Q: What does PET-OMAD-S (machine-learned potential) give for Ge₅Si₃Sn₂ (R3m, No. 160)?
A: The formation energy is 0.07 eV/atom.

Q: What does r²SCAN give for BeS₄TeZn₄ (R3m, No. 160) (ε_[112̄0] = -1.2%, uniaxial)?
A: The volume is 20.1 Å³/atom.

Q: What does r2SCAN+D3(BJ) give for Cs₃I₂N₆Rb (P4, No. 75) (remark: doubtful: it includes the strain energy of another functional's geometry)?
A: The formation energy is -0.82 eV/atom.

Task: estimate the PET-OMAD-S (machine-learned potential) result for MgPt₅ (Cmmm, No. 65) (ε_[100] = +0.75%, uniaxial).
Answer: volume 15.0 Å³/atom